1. Zn3Al2Te6 (R3), neutral point defect V_Al (site 2 of 2), cell size N_atoms = 33: r²SCAN net spin moment of the cell 1.06 μB, largest spin moment on one atom 0.087 μB
2. CuAl2O4 (Fd-3m), point defect Cl_O, x_Cl = 12.5%: HISS net spin moment of the cell 1 μB, largest spin moment on one atom 0.566 μB
3. beta-Na2ThF6, neutral point defect H_i, cell size N_atoms = 27: r²SCAN net spin moment of the cell 1 μB, largest spin moment on one atom 0.344 μB
4. MgZn3O4 (P21/m), neutral point defect V_Zn (site 1 of 3), cell size N_atoms = 32: r2SCAN+D4 net spin moment of the cell 2 μB, largest spin moment on one atom 0.208 μB
5. monoclinic LaTaO4, point defect Mo_Ta, 1/4 substitution: r²SCAN net spin moment of the cell 1 μB, largest spin moment on one atom 0.792 μB
6. β-MgMoO4 (C2/m), point defect Bi_Mo (site 1 of 2), 1/4 substitution: mBJ net spin moment of the cell 1 μB, largest spin moment on one atom 0.522 μB
7. RbFeS2O8 (P-3), neutral point defect V_O (4-fold site), cell size N_atoms = 36: LDA+U (remark: not the ground state) net spin moment of the cell 15 μB, largest spin moment on one atom 4.193 μB
8. WMoS3Se (P-3m1), point defect Br_S (site 2 of 3), 1/18 substitution: LDA (remark: doubtful) net spin moment of the cell 0.123 μB, largest spin moment on one atom 0.027 μB